DFT results

r2SCAN predicts that Zn3InAlN4 (I-4m2) has a magnetic moment of 0.00 μB per atom.
r2SCAN gives NaPdZn (Pnma) a magnetic moment of 0.00 μB per atom.
When FeCo (CsCl type (B2), Pm-3m) is measured, the saturation moment per atom is 2.35 μB (atomically ordered). r2SCAN predicts that FeCo (P63/mmc) has a magnetic moment of 2.32 μB per atom.
r2SCAN predicts that ScTiFe3Si (P63mc) has a magnetic moment of 0.69 μB per atom.
r2SCAN+U+rVV10 gives Bi2Ni2O5 (P21212) a magnetic moment of 0.00 μB per atom.
r2SCAN predicts that HfTiCr2Ge2 (P-62m) has a magnetic moment of 0.62 μB per atom.
PBEsol gives Mn3Ti8N12 (C2/m) a magnetic moment of 0.38 μB per atom.
r2SCAN+U+rVV10 gives O1-CoO2 a magnetic moment of 0.00 μB per atom.
r2SCAN+rVV10 predicts that HfMo2O5 (P-1) has a magnetic moment of 0.00 μB per atom.
r2SCAN predicts that Ti4NiBe3 (Im-3m) has a magnetic moment of 0.27 μB per atom.
r2SCAN+rVV10 predicts that Hg4PoTe3 (I-42m) has a magnetic moment of 0.00 μB per atom.
r2SCAN predicts that Ca3MoO5 (P63/mmc) (remark: the magnetic order is undecided) has a magnetic moment of 0.00 μB per atom.
r2SCAN+rVV10 predicts that Sn2NbTe6 (Pcc2) has a magnetic moment of 0.00 μB per atom.
r2SCAN gives Mo3Mn (Pm-3n) a magnetic moment of 0.00 μB per atom.
LAK predicts that NaCaP (P-62m) has a magnetic moment of 0.00 μB per atom.
r2SCAN gives SiO2 (I41/amd) a magnetic moment of 0.00 μB per atom.
r2SCAN predicts that CaPtOF2 (P-3m1) has a magnetic moment of 0.00 μB per atom.
r2SCAN+rVV10 gives MoS3 (P1) a magnetic moment of 0.00 μB per atom.
r2SCAN predicts that YVNi (P4/nmm) has a magnetic moment of 0.00 μB per atom.
rev-vdW-DF2 gives PoTeSe (P3m1) a magnetic moment of 0.00 μB per atom.
r2SCAN gives MgPtAl (P63/mmc) a magnetic moment of 0.00 μB per atom.
r2SCAN predicts that Ba2PdHfO6 (Fm-3m) has a magnetic moment of 0.00 μB per atom.
r2SCAN+U gives CaTiP2O6 (P-1) a magnetic moment of 0.00 μB per atom.
r2SCAN gives olivine-type LiMgPO4 a magnetic moment of 0.00 μB per atom.
r2SCAN+U gives SrMnF6 (R-3) (remark: the magnetic order is undecided) a magnetic moment of 0.38 μB per atom.
r2SCAN predicts that CsCl-type LaIn (Pm-3m) has a magnetic moment of 0.00 μB per atom.
r2SCAN+rVV10 predicts that FePb2Sb (P4/nmm) (remark: the magnetic order is undecided) has a magnetic moment of 0.70 μB per atom.
r2SCAN+U predicts that PtAu2CrO6 (P2/m) (remark: the magnetic order is undecided) has a magnetic moment of 0.24 μB per atom.
r2SCAN gives PdRuMoO6 (Pnnn) (remark: the magnetic order is undecided) a magnetic moment of 0.00 μB per atom.
r2SCAN gives CaLaIn4 (Imm2) a magnetic moment of 0.00 μB per atom.
r2SCAN gives Zn2HfO4 (C2/m) a magnetic moment of 0.00 μB per atom.
r2SCAN+rVV10 predicts that InBS3 (C2/c) has a magnetic moment of 0.00 μB per atom.